Computed values

formula  space group  case  theory  remark  result
Ga₅AlAs₂Sb₄  Pm  Hg_Al defect, site fraction 1/4  PET-OMat-S (machine-learned potential)  -  substitution energy E_sub 1.03 eV
Pu₂Pt  Pnma  -  DFT-LDA  -  magnetic moment per atom 3.75 Bohr magnetons per atom
ordered Mg₀.₂₅Zn₀.₇₅Se₀.₇₅Te₀.₂₅  R3m  (112̄0)-oriented surface, 4.1 Å thin film  DFT (r2SCAN)  -  ionization energy 6.03 eV
BaBeAsH  P3m1  -  SevenNet-l3i5 (machine-learned potential)  -  volume 19.4 Å³/atom
TaVO₅  P4/n  -  DFT (PBEsol)  -  optical transition energy (median) 5.230 eV
Zr₆InC  R3̄  -  DFT (PBEsol)  -  wavenumber of the lowest-lying optical phonon at the Brillouin zone centre (negative if imaginary) 75.81 1/cm
AgZn2GaS4  -  (100) film, about 11 Å thick ({110} on the underlying tetragonal axes), with Te for the outermost S  DFT (r2SCAN)  -  calculated bandgap 1.36 eV
La₈As₄PSe₃  R3̄m  V_As⁰ defect (site 2 of 2), calculated in a cell of 32 atoms  optB88-vdW  -  electronic DOS in a window of about ±0.4 eV centered on the Fermi energy 0.489 states/eV per atom
RhNiZn2  Fm-3m  (110) surface, 6.2 Å film  vdW-DF3-opt2  -  workfunction 5.01 eV
Ni₂CuSn₄  R3̄m  (0001)-oriented surface, 8.6 Å thin film  HSE12s  -  electronic DOS in a window of about ±0.2 eV centered on the Fermi energy 0.526 states/eV per atom
VS  P6̄m2  -  DFT (r2SCAN)  -  electronic DOS in a window of about ±0.4 eV centered on the Fermi energy 0.690 states/eV per atom
GeBi₂S₄  R3̄m  isolated sheet, 1 layer thick  HLE17  -  me* 0.20 m_e
La8SnBi3Te4  R-3m  -  DFT (r2SCAN)  -  electronic DOS in a window of about ±0.4 eV centered on the Fermi energy 0.426 states/eV per atom
lacunar spinel V4GaSe8  F-43m  Fe substituting for V, 25% Fe  PBEsol+DMFT  -  largest long-lived d-shell local moment in the paramagnetic state 0.891 μ_B; highest instantaneous on-site magnetic moment of the d electrons 1.978 μ_B
ordered PbSnS₁.₇₅Se₀.₂₅  Pm  V_S⁰ defect (site 7 of 7), calculated in a cell of 32 atoms  hybrid DFT (HSE06)  -  calculated energy gap between occupied and unoccupied states 0.000 eV
Mg2CdSe3  Cc  (010) surface, 6.3 Å film  DFT (r2SCAN)  -  electron affinity (EA) 3.44 eV
A15 Nb₃Ge  -  Sb_Nb defect, site fraction 1/24  DFT (r2SCAN)  -  a-axis lattice constant 5.166 Å; ⟨dNN⟩ (dopant site, 14-fold coordination) 3.074 Å; change in average atomic volume 1.126 %
ordered NaInAs₀.₅P₀.₅  P1̄  -  DFT (PBEsol)  -  volume 25.7 Å³/atom
RbAmO₂F₂  R3̄m  (112̄0)-oriented surface, 4.2 Å thin film  hybrid DFT (HSE06)  -  electron affinity (EA) 2.52 eV
RuPd₂Pt₆  Immm  -  PET-OMat-S (machine-learned potential)  -  GH 63.05 GPa; Young's modulus (Voigt–Reuss–Hill average) 172.7 GPa; highest phonon frequency at q = 0 for the cell used in the calculation 180.6 1/cm; mixing energy relative to RuPt₈ and RuPd₈ in the I4/mmm structure -15.94 meV/atom; VRH Poisson's ratio 0.370; polycrystalline longitudinal elastic wave velocity vl 4.133 km s⁻¹
LiCu2TaSe3S  Cm  -  WC  doubtful  mh* (harmonic average over directions) 0.732 m_e
YI3  R-3  sheet, 1 layer  SCAN+rVV10  -  electron affinity (EA) 3.46 eV
AgCu₂GaS₄  I4̄2m  P_S defect, site fraction 1/16  r2SCAN+D3(BJ)-ATM  -  electronic DOS in a window of about ±0.4 eV centered on the Fermi energy 0.581 states/eV per atom
Ti2Ni3Cu  P-3m1  (11-20) surface, 4.1 Å film  DFT (PBEsol)  -  workfunction 4.33 eV